Calculated properties

When a neutral Bi vacancy (site 1 of 2) in InBi4Te7 (P-3m1) (36-atom cell) is calculated with r2SCAN+D3(BJ), the mean radial displacement of the defect's first coordination shell (positive outward) is 0.027 Å and the maximum host-atom displacement Δr<sub>max</sub> is 0.305 Å.
We ran DFT (r2SCAN) on neutral Rh on the Au site (site 2 of 2) in tetragonal Au<sub>2</sub>RhY (I-4m2) (32-atom cell) and found that its mean radial displacement of the defect's first coordination shell (positive outward) is -0.033 Å and its maximum host-atom displacement Δr<sub>max</sub> is 0.088 Å.
When a neutral vacancy on the Al sublattice in δ-AlLiO<sub>2</sub> (40-atom cell) is calculated with DFT (r2SCAN), the mean radial displacement of the defect's first coordination shell (positive outward) is 0.132 Å and the maximum host-atom displacement Δr<sub>max</sub> is 0.304 Å.
When a neutral vacancy on the Rb sublattice (site 2 of 2) in rhombohedral LaRb<sub>3</sub>Cl<sub>6</sub> (R-3) (30-atom cell) is calculated with DFT-PBEsol, the mean radial displacement of the defect's first coordination shell (positive outward) is 0.577 Å and the maximum host-atom displacement Δr<sub>max</sub> is 1.532 Å.